DFT results

1. low-density amorphous InGaZnO4 (4.75 g/cm³), O atom (bonded to 2 In and 1 Zn at 1.89 to 2.07 Å), melt-quench model no. 4, without defects: LAK on r2SCAN geometries (remark: such values missed their lab check; a learned potential made the glass) quadrupole coupling C_Q of ¹⁷O 4.50 MHz